First-principles data

| formula | method | result |
|---|---|---|
| CpH* on IrAl(110) (Al/Ir termination) | rev-vdW-DF2 | shortest adsorbate-to-substrate C–Ir bond distance 2.21 Å; maximum C-C bond length within the adsorbate 1.52 Å |
| CCH2OH/Ir(111) adsorption system | rev-vdW-DF2 | shortest adsorbate-to-substrate C–Ir bond distance 2.02 Å; C–C bond distance in the adsorbate 1.51 Å; longest carbon-hydrogen bond length in the adsorbate 1.11 Å; intra-adsorbate C–O bond length 1.42 Å; intra-adsorbate O–H bond length 0.98 Å |